First-principles data

compound & system & functional & Bader atomic charge Q(Ga) of the reacting atom in the transition-state structure [e] \\
\hline
clean GaN(000-1)-2×2 with Ga adatoms & reaction NH2N(CH3)2(g) → NH2* + N(CH3)2* (dissociative adsorption; NH2 goes to the N rest atom and N(CH3)2 to the Ga adatom) at an adatom and the nearest rest atom (bare Ga and bare N), 1.05 nm² cell & r²SCAN+rVV10 & 1.64 \\